Formula, System, Functional, Remark, Initial-state chemical shift of the In 1s binding energy from its mean in the defect-free film [eV], Defect-induced initial-state shift in the In 1s binding energy of the same atom [eV]
a-In–Ga–Zn–O with cation ratio In:Ga:Zn = 2:3:1, "In atom (bonded to 6 O; 3.44 Å from the defect) at an O vacancy holding one H (charge +1; as H on metal; the missing O was bonded to 2 In and 2 Ga; nearest metals Ga at 1.9 Å, In at 2.3 Å, Ga at 2.5 Å, In at 2.8 Å and Ga at 3.6 Å)", DFT-r2SCAN, "not checked against measurements; a learned potential made the glass; without the cell's charged background, about 0.2 eV higher per unit of positive charge; with the core hole its sign may differ", -0.04, 0.05
"indium zinc oxide (amorphous, 5 In per 1 Zn)", "In atom (bonded to 5 O; 3.05 Å from the defect) at interstitial H (charge -1; as a hydroxyl; nearest metals In at 2.6 Å, In at 2.8 Å, In at 2.8 Å, In at 2.8 Å and In at 2.8 Å)", DFT-r2SCAN, "not checked against measurements; a learned potential made the glass; it may ionize in a larger cell; metals trap two of the electrons, and in HSE06 such forms are almost never as stable as charge +1; includes a lasting rearrangement of the glass; without the cell's charged background, about 0.2 eV higher per unit of positive charge; with the core hole its sign may differ", -0.25, 0.08
"indium gallium oxide (amorphous, 1 In per 1 Ga)", "In atom (bonded to 7 O; to 6 O without the defect; 3.56 Å from the defect) at an O vacancy with one H 3.2 Å away (charge -1; as H on metal; the missing O was bonded to 3 In and 1 Ga; the metals nearest to the vacant site are Ga at 1.7 Å, In at 1.8 Å, In at 2.5 Å, Ga at 3.6 Å and Ga at 3.7 Å)", DFT-r2SCAN, "not checked against measurements; a learned potential made the glass; metals trap two of the electrons, and in HSE06 such forms are almost never as stable as charge +1; without the cell's charged background, about 0.2 eV higher per unit of positive charge; with the core hole its sign may differ", 0.46, 0.02
amorphous In-Ga oxide (In:Ga = 3:1), "In atom (neighbours O at 2.04, 2.07, 2.09, 2.26 and 2.29 Å; nearest metal Ga at 3.09 Å; 2.31 Å from the defect) at an O vacancy (charge +2; the missing O was bonded to 2 In and 2 Ga; nearest metals Ga at 2.3 Å, In at 2.3 Å, Ga at 2.4 Å, In at 2.6 Å and Ga at 3.4 Å)", DFT-r2SCAN, "not checked against measurements; a learned potential made the glass; includes a lasting rearrangement of the glass; without the cell's charged background, about 0.2 eV higher per unit of positive charge; with the core hole its sign may differ", 0.44, 0.67
"indium gallium oxide (amorphous, 1 In per 5 Ga)", "In atom (with a share of the trapped electrons; neighbours O at 2.14, 2.16, 2.29 and 2.41 Å; nearest metal Ga at 2.66 Å; 1.81 Å from the defect) at an O vacancy (charge 0; the missing O was bonded to 1 In and 2 Ga; nearest metals In at 1.8 Å, Ga at 1.8 Å, Ga at 3.0 Å, Ga at 3.1 Å and Ga at 3.5 Å)", DFT-r2SCAN, not checked against measurements; a learned potential made the glass; with the core hole its sign may differ, 0.34, 0.19
"indium gallium oxide (amorphous, 2 In per 1 Ga)", "In atom (bonded to 6 O; to 5 O without the defect; 2.58 Å from the defect) at interstitial H (charge +1; as a hydroxyl; nearest metals In at 2.6 Å, In at 2.6 Å, In at 2.8 Å, Ga at 2.8 Å and Ga at 3.0 Å)", DFT-r2SCAN, "not checked against measurements; a learned potential made the glass; without the cell's charged background, about 0.2 eV higher per unit of positive charge; with the core hole its sign may differ", 0.71, 0.21
a-In–Ga–Zn–O with cation ratio In:Ga:Zn = 5:1:6, "In atom (bonded to 4 O and 1 H; to 5 O without the defect; 2.02 Å from the defect) at interstitial H (charge -1; as H on metal; nearest metals Zn at 1.6 Å, In at 2.0 Å, In at 3.3 Å, In at 3.3 Å and Zn at 3.4 Å)", DFT-r2SCAN, "not checked against measurements; a learned potential made the glass; usually not the lowest form at this charge; without the cell's charged background, about 0.2 eV higher per unit of positive charge; with the core hole its sign may differ", 0.17, 0.53
"indium zinc oxide (amorphous, 1 In per 2 Zn)", "In atom (bonded to 5 O; 3.57 Å from the defect) at interstitial H (charge -1; as H on metal; nearest metals In at 1.9 Å, In at 2.0 Å, Zn at 2.8 Å, In at 2.9 Å and Zn at 3.1 Å)", DFT-r2SCAN, "not checked against measurements; a learned potential made the glass; usually not the lowest form at this charge; without the cell's charged background, about 0.2 eV higher per unit of positive charge; with the core hole its sign may differ", -0.24, -0.05
"indium gallium oxide (amorphous, 1 In per 2 Ga)", "In atom (bonded to 5 O and 1 H; to 6 O without the defect; 2.32 Å from the defect) at an O vacancy holding one H (charge +1; as H on metal; the missing O was bonded to 2 In and 1 Ga; nearest metals Ga at 1.7 Å, In at 2.1 Å, In at 2.3 Å, Ga at 3.4 Å and Ga at 3.5 Å)", DFT-r2SCAN, "not checked against measurements; a learned potential made the glass; without the cell's charged background, about 0.2 eV higher per unit of positive charge; with the core hole its sign may differ", 0.68, 0.86
low-density amorphous InGaZnO4 (5.53 g/cm³), "In atom (bonded to 6 O; 3.59 Å from the defect) at an O vacancy with one H 3.2 Å away (charge -1; as H on metal; the missing O was bonded to 3 In and 1 Ga; the metals nearest to the vacant site are Zn at 1.4 Å, In at 1.8 Å, In at 2.3 Å, Ga at 3.0 Å and Ga at 3.5 Å)", DFT-r2SCAN, "not checked against measurements; a learned potential made the glass; metals trap two of the electrons, and in HSE06 such forms are almost never as stable as charge +1; includes a lasting rearrangement of the glass; without the cell's charged background, about 0.2 eV higher per unit of positive charge; with the core hole its sign may differ", -0.27, -0.03
a-In–Ga–Zn–O with cation ratio In:Ga:Zn = 2:1:1, "In atom (bonded to 6 O; 3.90 Å from the defect) at an O vacancy holding two H (charge 0; as two H on metals; the missing O was bonded to 1 In, 2 Ga and 1 Zn; nearest metals Ga at 1.7 Å, Zn at 1.8 Å, In at 2.2 Å, Ga at 3.1 Å and In at 3.7 Å)", DFT-r2SCAN, not checked against measurements; a learned potential made the glass; with the core hole its sign may differ, -0.07, -0.07
a-In–Ga–Zn–O with cation ratio In:Ga:Zn = 2:1:3, "In atom (bonded to 5 O; 3.55 Å from the defect) at interstitial H (charge -1; as H on metal; nearest metals In at 1.9 Å, In at 2.5 Å, In at 2.5 Å, Zn at 2.5 Å and Ga at 2.7 Å)", DFT-r2SCAN, "not checked against measurements; a learned potential made the glass; usually not the lowest form at this charge; without the cell's charged background, about 0.2 eV higher per unit of positive charge; with the core hole its sign may differ", -0.29, -0.17
"indium zinc oxide (amorphous, 1 In per 3 Zn)", "In atom (with a share of the trapped electrons; neighbours O at 2.12, 2.17, 2.25 and 2.30 Å; nearest metal In at 2.85 Å; 4.11 Å from the defect) at interstitial H (charge -1; as a hydroxyl; nearest metals Zn at 2.5 Å, In at 2.5 Å, Zn at 2.6 Å, In at 2.7 Å and Zn at 2.7 Å)", DFT-r2SCAN, "not checked against measurements; a learned potential made the glass; it may ionize in a larger cell; metals trap two of the electrons, and in HSE06 such forms are almost never as stable as charge +1; without the cell's charged background, about 0.2 eV higher per unit of positive charge; with the core hole its sign may differ", 0.04, -0.02
"indium zinc oxide (amorphous, 2 In per 1 Zn)", "In atom (bonded to 6 O; 3.89 Å from the defect) at an O vacancy holding one H (charge +1; as H on metal; the missing O was bonded to 2 In and 2 Zn; nearest metals Zn at 2.2 Å, Zn at 2.3 Å, In at 2.3 Å, In at 2.6 Å and In at 3.0 Å)", DFT-r2SCAN, "not checked against measurements; a learned potential made the glass; without the cell's charged background, about 0.2 eV higher per unit of positive charge; with the core hole its sign may differ", -0.17, -0.03
amorphous In-Ga-Zn oxide (In:Ga:Zn = 3:2:1), "In atom (bonded to 5 O; to 6 O without the defect; 2.07 Å from the defect) at an O vacancy (charge 0; the missing O was bonded to 4 In; nearest metals In at 1.7 Å, In at 2.1 Å, In at 2.1 Å, In at 2.3 Å and Ga at 3.3 Å)", DFT-r2SCAN, not checked against measurements; a learned potential made the glass; with the core hole its sign may differ, 0.46, 0.44
a-In–Ga–Zn–O with cation ratio In:Ga:Zn = 3:1:1, "In atom (with a share of the trapped electrons; neighbours O at 2.11, 2.17, 2.40 and 2.42 Å; nearest metal Zn at 2.57 Å; 2.39 Å from the defect) at an O vacancy holding one H (charge -1; as H on metal; the missing O was bonded to 2 In and 2 Zn; nearest metals Zn at 1.7 Å, Zn at 1.9 Å, In at 2.4 Å, Zn at 2.5 Å and Ga at 3.2 Å)", DFT-r2SCAN, "not checked against measurements; a learned potential made the glass; it may ionize in a larger cell; metals trap two of the electrons, and in HSE06 such forms are almost never as stable as charge +1; includes a lasting rearrangement of the glass; without the cell's charged background, about 0.2 eV higher per unit of positive charge; with the core hole its sign may differ", 0.13, -0.25